First-principles data

ωB97M-V//ωB97X-D3(BJ) run on gaseous SnF(dmamp), name: (1-dimethylamino-2-methyl-2-propoxo)fluorotin finished: Sn 5s share of the orbital emptied by vertical ionization = 27 %, Sn 5p share of the orbital emptied by vertical ionization = 25 %, O 2p share of the orbital emptied by vertical ionization = 21 %, C 2p share of the orbital emptied by vertical ionization = 9 %, F 2p share of the orbital emptied by vertical ionization = 6 %, N 2p share of the orbital emptied by vertical ionization = 6 %
scalar-relativistic CCSD(T) run on Cl + Ir system (two neutral atoms in free space), lowest electronic state found, head-on collision, by centre-of-mass energy (remark: not checked against measurements) finished: distance of closest approach (at 300 eV) = 0.833 Å, distance of closest approach (at 1000 eV) = 0.599 Å, distance of closest approach (at 3000 eV) = 0.423 Å